La2Rh5Cu2Sb (P4/mbm) by r²SCAN → DOS at the Fermi level 0.68 per eV per atom